When Sr3SeTe2 [Immm, #71] is calculated with SevenNet-0 (machine-learned potential), the cell volume per atom is 35.8 Å^3/atom.